DFT results

crystal; symmetry; case; functional; remark; result
Sr2YPt4Ga3; P-4m2; -; r2SCAN; -; "Sr 4d partial density of states at the Fermi level per eV per Sr atom 0.44; Y 4d partial density of states at the Fermi level per eV per Y atom 0.68; Pt 5d partial density of states at the Fermi level per eV per Pt atom 0.36; Ga 4s partial density of states at the Fermi level per eV per Ga atom 0.049; Ga 4p partial density of states at the Fermi level per eV per Ga atom 0.52"
Ir2AgGa2; P4/mbm, No. 127; -; r2SCAN; metallic, and in good metals electrons carry most of the heat; "K/μ 3.63; longitudinal wave speed cL 4.38 km/s; S-wave velocity VS 1.97 km/s; mean acoustic wave velocity 2.22 km/s; θ_Debye 266 K; theoretical minimum κL 0.75 W/mK"
Hf3CN2; P-3m1; -; r2SCAN; -; "Hf 5d partial density of states at the Fermi level per eV per Hf atom 0.39; C 2p partial density of states at the Fermi level per eV per C atom 0.11; N 2p partial density of states at the Fermi level per eV per N atom 0.10"
PrPd3S4; Pm-3n, No. 223; -; r2SCAN; -; "Pr-site Vzz 0.00 ×10²¹ V/m²; S-site Vzz -12.3 ×10²¹ V/m²; ηQ(S) 0.00; magnitude of CQ(S) 20.7 MHz; frequency of the uppermost S NQR line 10.3 MHz"
BaMnAgAs2; I-4m2; -; r2SCAN; -; "Re εr at 633 nm wavelength 7.4; ε2 at 633 nm 5.4"
Sr2Pd4BiAs3; P-4m2; -; r2SCAN; -; "interband contribution to ε2 at 0.5 eV 98; interband contribution to ε2 at 0.75 eV 38; interband contribution to ε2 at 1 eV 29; interband contribution to ε2 at 1.25 eV 25; interband contribution to ε2 at 1.5 eV 16; interband contribution to ε2 at 2 eV 7.2"
SrThN2; R-3m, No. 166; -; r2SCAN; -; "number of electrons in occupied 6d states per Th atom 1.9; normalized first moment of the occupied Th 6d projected density of states about the VBM -1.92 eV; number of electrons in occupied 5f states per Th atom 0.6; normalized first moment of the occupied Th 5f projected density of states about the VBM -1.12 eV; number of electrons in occupied 2p states per N atom 4.2; normalized first moment of the occupied N 2p projected density of states about the VBM -1.32 eV"
K5AuBr4; C2/m, No. 12; -; r2SCAN+rVV10; -; "conduction-band density-of-states effective mass 4.0 m₀; conduction band effective density of states Nc at 300 K 2e+20 per cm³; CB1–CB2 separation 0.64 eV; hole effective mass mp* 3.3 m₀; DOS effective mass m*_DOS (holes) 8.2 m₀; effective density of states in the valence band at 300 K 5.9e+20 per cm³"
Ag2TaNbO6; P4/mmm, No. 123; -; r2SCAN; -; electron effective mass m* 0.48 m₀
TaW14Mo; Cmmm; -; r2SCAN; -; total DOS at the Fermi energy calculated with SOC 0.34 per eV per atom
Co3Pt; Pmm2, No. 25; -; r2SCAN; -; magnetization M 1.51 μ_B/atom
Ta2NbAu; P4/mmm, No. 123; -; r2SCAN; -; "Ta 5d partial density of states at the Fermi level per eV per Ta atom 0.95; Nb 4d partial density of states at the Fermi level per eV per Nb atom 0.55; Au 5d partial density of states at the Fermi level per eV per Au atom 0.17"
SrVO2(SeO3)F; Pbca; -; HSE06; -; "calculated Eg (direct) 4.49 eV; calculated Eg (with SOC) 4.49 eV"
La2AcPuO8; P2/m, No. 10; -; r2SCAN+U; -; formation energy per atom -3.27 eV per atom
Zr2Ru; Cmcm, No. 63; -; r2SCAN; -; minimum zirconium–ruthenium bond distance d_min 2.77 Å
LaRu2GeN; Cmcm, No. 63; -; r2SCAN; -; "plasma energy ħω_p 3.35 eV; vF,rms 3.89 ×10⁵ m/s; resistivity–mean free path product (ρλ) 18.2 ×10⁻¹⁶ Ω m²; lowest plasma frequency ωp 2.75 eV; maximum plasma frequency 3.69 eV; ρ0λ along the best axis 15.5 ×10⁻¹⁶ Ω m²"
Cs2BeSiS4; Fddd, No. 70; -; r2SCAN+rVV10 shifted to the HSE06 gap; -; "long-wavelength limit of the optical refractive index n∞ 1.94; high-frequency dielectric constant ε∞ 3.76; index of refraction n for 589 nm light 1.99; Δn (long-wavelength limit) 0.084; birefringence Δn at 589 nm 0.092; Abbe's number 29"
TlAgPuCl6; P-31c, No. 163; -; r2SCAN+U; -; "minimum plutonium–chlorine bond distance d_min 2.62 Å; minimum silver–chlorine bond distance d_min 2.75 Å; minimum thallium–chlorine bond distance d_min 3.18 Å"
Y6Bi3SbSe2; C2/m, No. 12; Sb-121 Moessbauer spectrometry; r2SCAN+rVV10; -; "δ(Sb) relative to InSb 1.66 mm/s; e²qQ for Sb 1.37 mm/s; Sb-site Vzz -3.12 ×10²¹ V/m²; ηQ(Sb) 0.15"
RbBaRhF6; F-43m, No. 216; -; r2SCAN shifted to the HSE06 gap; -; "long-wavelength limit of the optical refractive index n∞ 1.60; high-frequency dielectric constant ε∞ 2.57; index of refraction n for 589 nm light 1.62; Abbe's number 65; photon energy at which the direct absorption coefficient reaches 1 μm⁻¹ 4.92 eV; calculated excess of the optical onset over the energy gap 0.28 eV"
Li4PbTiO6; C2; -; r2SCAN; -; energy offset between the first and second valence bands 0.05 eV
NaZn(OH)3·3H2O; P-1, No. 2; -; r2SCAN+rVV10 shifted to the HSE06 gap; -; "long-wavelength limit of the optical refractive index n∞ 1.50; high-frequency dielectric constant ε∞ 2.26; index of refraction n for 589 nm light 1.52; Δn (long-wavelength limit) 0.028; birefringence Δn at 589 nm 0.029; Abbe's number 63"
Ca3Ga3Al2; Cmcm, No. 63; -; r2SCAN; -; electronic density of states at the Fermi level N(EF) 0.27 per eV per atom
BaAu2Ge2; I4/mmm, No. 139; -; r2SCAN; -; "magnitude of CQ(Ge) 25.4 MHz; frequency of the uppermost Ge NQR line 4.23 MHz"
manganotantalite (MnTa2O6); -; -; r2SCAN+U; -; incompressibility 153 GPa
Fe(CO3)(SO4); P-1, No. 2; -; r2SCAN+U+rVV10; -; "Fe-site Vzz -2.26 ×10²¹ V/m²; ηQ(Fe) 0.20; C-site Vzz 2.76 ×10²¹ V/m²; ηQ(C) 0.19; S-site Vzz -1.60 ×10²¹ V/m²; ηQ(S) 0.38"
Li3Tl3CrBr8; C2/m, No. 12; -; r2SCAN+U+rVV10; -; Cr local moment 3.60 μB
HfPtAl5; P4/mmm, No. 123; -; r2SCAN; -; "average Bader charge of Hf 0.84 e; average Bader charge of Pt -4.45 e; average Bader charge of Al 0.72 e"
PbMnF4; C2/c; -; r2SCAN+U; -; "energy above hull (E_hull) 7 meV atom⁻¹; density ρ 6.41 g/cc; SOC-corrected formation energy -2.693 eV per atom"
CoAsP; Pmn2_1, No. 31; -; HSE06; -; calculated band gap Eg 0.00 eV
Ni5As; C2/m; -; r2SCAN; -; elastic stiffness C46 0.0 GPa
UMo13P9; P-6m2, No. 187; -; r2SCAN; -; "number of electrons in occupied 6d states per U atom 2.8; uranium 6d band centre (filled states only, Fermi level at zero) -3.85 eV; number of electrons in occupied 5f states per U atom 3.0; uranium 5f band centre (filled states only, Fermi level at zero) -1.01 eV; number of electrons in occupied 4d states per Mo atom 5.4; molybdenum 4d band centre (filled states only, Fermi level at zero) -3.17 eV"